Crystal, Space group, Theory, Result, experiment
Se2 Te4 W3, "P-6m2, No. 187", r2SCAN+rVV10, density ρ 9.12 g cm⁻³, -
Rh4 Y3 Zn1, "P4/mmm, No. 123", DFT (r2SCAN), position of the reflectivity dip 410 nm; reflectivity at the bottom of the spectral dip 35 %, -
Zr3WMn8, P1, DFT (r2SCAN), on-site magnetic moment m_W 0.06 Bohr magnetons, -
Ir1 La1 Mg3, "P2_1/m, No. 11", DFT (r2SCAN), Mg–Ir nearest-neighbor distance 2.73 Å; La–Ir nearest-neighbor distance 2.77 Å, -
C6H18Cl2N2O4, "P1, No. 1", r2SCAN+rVV10, energy above the convex hull 107 meV/atom; cohesive energy (E_coh) 4.08 eV atom⁻¹; density ρ 1.49 g cm⁻³, -
Mg1 O5 Ti2, "Cmcm, No. 63", DFT (r2SCAN), B0 102 GPa, "bulk modulus = 158 GPa (karrooite (pseudobrookite type), disordered cations, K' fixed at 4, high-pressure X-ray diffraction)"
Lu3 O7 Sb1, "P-1, No. 2", DFT (r2SCAN), energy above the convex hull 0.0 meV/atom; cohesive energy (E_coh) 6.42 eV atom⁻¹; density ρ 9.05 g cm⁻³; E_form (SOC) -3.194 eV atom⁻¹, -
Ca1 Mg2 Pd4 Sc1, "R-3m, No. 166", DFT (r2SCAN), "intraband plasma frequency 5.69 eV; vF,rms 7.33 ×10⁵ m/s; bulk resistivity × electron mean free path 11.4 ×10⁻¹⁶ Ω m²; ħω_p,min 5.19 eV; largest principal plasma frequency 5.92 eV; resistivity–mean free path product along the best axis 10.6 ×10⁻¹⁶ Ω m²", -
SrPb(OH)2Br2, Cm, DFT (r2SCAN), avg. Bader charge (Sr) 1.63 e; avg. Bader charge (Pb) 1.34 e; avg. Bader charge (O) -1.29 e; avg. Bader charge (H) 0.57 e; avg. Bader charge (Br) -0.77 e, -
Fe1 Ga2 O6 V1, "C2/c, No. 15", hybrid DFT (HSE06), max abs(m) in Fe atomic spheres 3.49 Bohr magnetons; max abs(m) in V atomic spheres 0.80 Bohr magnetons, -
Mn1 Pd8 Zn2, "Immm, No. 71", DFT (r2SCAN), ρλ figure of merit along the worst transport axis 22.0 ×10⁻¹⁶ Ω m²; transport spin polarization 9 %, -
Ce1 Mo2 O8, "P-3m1, No. 164", r2SCAN + SOC, VB spin splitting 0.00 meV; linear-in-k valence-band spin-splitting parameter 0.00 eV Å; SOC-induced conduction-band spin splitting 0.00 meV; SOC-induced spin-splitting parameter α (conduction band) 0.00 eV Å, -
Br6 Cs1 Cu2 Li2, "C2/m, No. 12", r2SCAN+U+rVV10, "intraband plasma frequency 1.43 eV; vF,rms 4.33 ×10⁵ m/s; bulk resistivity × electron mean free path 104 ×10⁻¹⁶ Ω m²; ħω_p,min 0.04 eV; largest principal plasma frequency 2.47 eV; resistivity–mean free path product along the best axis 34.9 ×10⁻¹⁶ Ω m²", -
Au1 Pt6 Zn1, "P4/mmm, No. 123", DFT (r2SCAN), interband ε2 at 3 eV 11; interband ε2 at 5 eV 4.9, -
Au1 K3 O2, "P4_2/mnm, No. 136", DFT (r2SCAN), Au–O nearest-neighbor distance 1.99 Å; K–O nearest-neighbor distance 2.44 Å, -
ZnFeF5·2H2O, "Imma, No. 74", r2SCAN+U, electron density-of-states effective mass 43 mₑ; 300 K effective density of conduction-band states NC 7e+21 cm^-3; splitting between the lowest CB and the next like-spin CB 0.00 eV; hole effective mass 3.2 mₑ; valence-band density-of-states effective mass 3.8 mₑ; 300 K effective density of valence-band states NV 1.9e+20 cm^-3, -